First-principles data

Crystal, Symmetry, Method, Result
ScAu2, I4/mmm, r²SCAN, 11 component of the elastic stiffness tensor in Voigt notation 163 GPa; 12 component of the elastic stiffness tensor in Voigt notation 120 GPa; 13 component of the elastic stiffness tensor in Voigt notation 98.1 GPa; 33 component of the elastic stiffness tensor in Voigt notation 244 GPa; 44 component of the elastic stiffness tensor in Voigt notation 56.0 GPa; 66 component of the elastic stiffness tensor in Voigt notation 92.1 GPa
Cd3ZnO4, P-43m, GW (G0W0@HSE06), quasiparticle weight at the valence band maximum 0.75; quasiparticle residue at the bottom of the conduction band 0.82
Pt6InSb, P4/mmm, r²SCAN, volume 16.4 Å³/atom
Sc3InO, Cm, r²SCAN, shortest Sc–O distance 1.99 Å; shortest Sc–In distance 3.13 Å